Simulation summary

Compound, Symmetry, System, Method, Remark, Result
tetragonal HfAuGeSi, #129, -, WC, -, electronic DOS in a window of about ±0.4 eV centered on the Fermi energy 0.404 states/eV per atom
orthorhombic Mg4La6GaSn, #65, (1+1) SL, r²SCAN, -, electronic DOS in a window of about ±0.4 eV centered on the Fermi energy 0.815 states/eV per atom
monoclinic TiIr2, #12, -, MS1, -, electronic DOS in a window of about ±0.4 eV centered on the Fermi energy 0.566 states/eV per atom
tetragonal Nb2Fe, #139, -, PBEsol+SOC, -, electronic DOS in a window of about ±0.4 eV centered on the Fermi energy 0.939 states/eV per atom; largest atomic spin magnetic moment 1.083 μB; max. abs. orbital moment on a single atom 0.034 μB
orthorhombic Ti3Nb, #59, -, LDA, -, electronic DOS in a window of about ±0.4 eV centered on the Fermi energy 1.426 states/eV per atom
orthorhombic ordered Ba0.5Sr0.5CuSi2, #38, (1+1) SL, SCAN+rVV10, -, electronic DOS in a window of about ±0.4 eV centered on the Fermi energy 0.359 states/eV per atom
orthorhombic Ge2SnPbC2, #44, (1+1) SL, LDA, "doubtful: the cells may differ in a second way, such as a distortion that only some of them made, so their differences needn't come from the stated change", electronic DOS in a window of about ±0.4 eV centered on the Fermi energy 0.276 states/eV per atom
trigonal Zr3Ti3CN2, #157, (1+1) SL, r²SCAN, -, electronic DOS in a window of about ±0.4 eV centered on the Fermi energy 0.653 states/eV per atom; spin polarization P close to the Fermi level -1.54 %; largest atomic spin magnetic moment 0.181 μB
tetragonal Au2NiGa, #139, -, HSE06, -, electronic DOS in a window of about ±0.4 eV centered on the Fermi energy 0.337 states/eV per atom
FeB-type titanium monosilicide, #62, -, MS-B86bl, -, electronic DOS in a window of about ±0.4 eV centered on the Fermi energy 0.383 states/eV per atom
MnCo2Al2Ga2, P4mm, 1 + 1 superlattice, PBEsol, -, electronic DOS in a window of about ±0.4 eV centered on the Fermi energy 0.641 states/eV per atom; spin polarization P close to the Fermi level -28.55 %; largest atomic spin magnetic moment 1.656 μB; E_MAE (easy axis > 0) 0.015 meV atom⁻¹; K_MCA (> 0 for an easy axis) 0.189 MJ/m³; orbital moment of the most magnetic element 0.033 μB
Zr4RhCu, Cmmm, -, mBEEF, -, electronic DOS in a window of about ±0.4 eV centered on the Fermi energy 0.642 states/eV per atom